First-principles data

gas-phase conversion of ZnCl₂ to Zn(HCOO)Cl via protonolysis by HCOOH with release of HCl by ωB97M-V//ωB97X-D3(BJ) => Eckart tunneling correction factor for the highest transition state at 100 °C 1, Eckart tunneling correction factor for the highest transition state at 200 °C 1, Eckart tunneling correction factor for the highest transition state at 300 °C 1, Eckart tunneling correction factor for the highest transition state at 400 °C 1
isolated neutral O–La atom pair, lowest state identified, atoms colliding head-on, vs. initial relative kinetic energy by scalar-relativistic CCSD(T) (remark: not checked against measurements; a point of its curve is missing) => turning-point distance for a collision energy of 1000 eV 0.476 angstrom
gaseous TeMeBr, name: bromo(methyl)tellurium by ωB97X-D3(BJ) => Hirshfeld charge on Te 0.14 e, net Hirshfeld charge on the Me ligand -0.01 e, Hirshfeld charge on Br -0.13 e
SnO₂ (P42/mnm) doped on the Sn site at an atomic ratio Mo/(Mo+Sn) of 4.17% (1.1×10²¹ cm⁻³), periodically repeated neutral dopants, lattice constants fixed at the undoped r2SCAN values, no SOC by r2SCAN meta-GGA (remark: not checked against measurements; dopant states pin the Fermi level, so the carrier count is an estimate) => CB velocity ratio (doped/undoped, corrected for zone folding, at the E_F expected for 1 e⁻ per dopant) 0.94, unfolded conduction band (CB) weight at the Fermi level for an electron density equal to the dopant density 96 %, Mo character of the CB (at E_F for 1 e⁻ per dopant) 0.6 %, fraction of the conduction band on the replaced host atom prior to doping, at the filling level for one electron per dopant 2.2 %
Ru(acac)2* + H* → Ru(acac)* + Hacac* on Ru(101̄5), Hacac: acetylacetone (enol), acac: acetylacetonate by rev-vdW-DF2 (remark: this method missed its lab check; close to its periodic image, so may depend on the cell's size) => activation energy relative to the separately adsorbed reactants 1.42 eV
the gas-phase dissociative ionization e⁻ + P(OMe) → P⁺ + OCH3 + 2 e⁻ by CCSD(T)//ωB97X-D3(BJ) (remark: not checked against measurements) => 0 K thermochemical threshold energy 13.68 eV
CH3CH2NHCH3 adsorbed on Ni/Si-terminated NiSi(111) by RPBE//rev-vdW-DF2 (remark: the same calculation in rev-vdW-DF2 missed its lab check) => ΔE_ads (negative for stable adsorption) -0.66 eV, formation energy referenced to gas-phase CH₄, NH₃ and H₂ 2.24 eV
rhombohedral diantimony tritelluride, interstitial Ti atom (Tiᵢ), chemical potentials referenced to the elemental phases by r²SCAN+rVV10 with HSE06 band edges (remark: an unsure finite-size correction; a lower state may be missing; not checked against measurements) => formation energy with the Fermi level at midgap -0.08 eV, favoured charge state with the Fermi energy at the middle of the band gap 2 e
gas-phase reaction MoOF4 + HOSiH2OSiH2OH → Mo(OSiH2OSiH2OH)(OH)F4, second reactant: a molecular model of a pair of neighbouring silanols; surface modeled: silica by ωB97M-V//ωB97X-D3(BJ) (remark: not checked against measurements) => heat of reaction ΔH at 298 K 0.8 kJ/mol, ΔG of reaction at 100 °C and 1 bar 73.4 kJ/mol, ΔG of reaction at 200 °C and 1 bar 93.2 kJ/mol, ΔG of reaction at 300 °C and 1 bar 112.8 kJ/mol, ΔG of reaction at 400 °C and 1 bar 132.3 kJ/mol
CuAl₂ (copper dialuminide) (space group No. 140), free-standing (110) slab, 0.57 nm thick,, 5-layer slab, Al-terminated on both sides, outermost Al–Al interlayer spacing 1.35 Å before relaxation, ordered Cl adlayer on the top surface at 4.9 atoms/nm², transport along [11̄1̄] at 300 K by r2SCAN meta-GGA (remark: not checked against measurements) => ballistic electrical conductance per unit transverse length 5.60 G₀/nm, Sharvin conductance per unit area 0.767 ×10¹⁵ S/m², ballistic conductance per unit area relative to bulk 0.803, relative conductivity σ/σ_bulk (constant-τ approximation, same τ for both) 0.564, fraction of the adsorbate-free film's ballistic conductance along the same lattice direction 0.724
the Σ83 (119)[1-10] symmetric tilt grain boundary in fcc Au by LAK + Landauer transport (remark: the same calculation in r2SCAN missed its lab check; may include another fault beside the boundary; a lower structure may exist; may depend on the cell's size) => ASR (area-specific resistance) 0.135 fΩ m², mean reflection coefficient for electrons 10.6 %, area-normalised Landauer conductance, G/A 0.7827 ×10¹⁵ S/m²
monoclinic hafnium(IV) oxide (space group No. 14), vacancy-Si pair (Va_Hf–Si_Hf), charge -4, C1 symmetry, local vibrational mode: the 3rd highest of 3, mainly a stretch of O-Si by PBEsol at r²SCAN's lattice (remark: its lab check passed, but had no case like this; may lie within the host's longitudinal optical band) => harmonic wavenumber ν̃ 841 cm-1
bare Si(100) in the p(2×2) buckled-dimer reconstruction, N atom (bonded to 2 H and C, and to Si of the surface) of intact adsorbed MeNH2, adsorbate coverage of 0.85 per nm² by r²SCAN ΔSCF on r²SCAN+rVV10 geometries => N 1s binding energy (referenced to the vacuum level of the adsorbate-free surface, calibrated to one measured line) 406.60 eV
wurtzite AlN with 8.33% Mg and 8.33% Ti on the cation sublattice, (0001) film, in-plane biaxial strain 0%, a single quasi-random Al₄₀Mg₄Ti₄N₄₈ configuration by DFT (PBEsol) (remark: the same calculation in r2SCAN+rVV10 missed its lab check) => electronic dielectric constant in the basal plane 4.99, out-of-plane optical dielectric constant (parallel to c) 5.38
isolated neutral P–Tc atom pair, lowest state found, referenced to the free atoms by scalar-relativistic Hartree-Fock (remark: not checked against measurements) => interatomic potential energy U(r) at r = 1.8 Å 2.646 eV, interatomic potential energy U(r) at r = 2 Å 0.614 eV
gas-phase reaction AlCl(OH)2 → Al(OH)2 + Cl by CCSD(T)//PBE0-D3(BJ) (remark: not checked against measurements) => BDE_298 493.7 kJ/mol